Simulation summary

Task: estimate the r2SCAN result for Pr₂Ir₃Si₅ (space group Ibam).
Answer: G-modulus 82 GPa and tensile modulus 212 GPa